Computed values

Formula  Space group  System  Functional  Remark  Ionization energy [eV]
LiBa<sub>2</sub>Cu<sub>3</sub>O<sub>6</sub>  Fmmm, #69  (001) surface plane, 2 O termination above Li, from the bulk band edges  hybrid DFT (HSE06)  The ionisation energy lies outside the usual range, so it may be wrong  6.27
Sr<sub>4</sub>Sn<sub>3</sub>O<sub>10</sub>  I4/mmm, #139  (001) surface plane, O termination above Sr, from the bulk band edges  hybrid DFT (HSE06)  -  5.48
ScIn(PO<sub>4</sub>)<sub>2</sub>  I-4m2, #119  (310) surface plane, O termination above O, InPO (out of InPO<sub>2</sub>) and O, from the bulk band edges  DFT (r2SCAN)  -  8.36
SrGa<sub>2</sub>Se<sub>4</sub>  Cccm, #66  (001) surface plane, a half layer of Sr termination above Se, from the bulk band edges  r2SCAN+rVV10  -  4.46